{"formula": "Ni2V3", "sg": "I4/mmm, no. 139", "case": "[001] axis strained uniaxially by +1%", "xc": "vdW-DF3-opt1", "DOS near E_F (about ±0.2 eV) [states/eV per atom]": 0.904, "strain-induced change in total energy [meV per atom]": 1.065, "σ (uniaxial, tension positive) [GPa]": 3.067}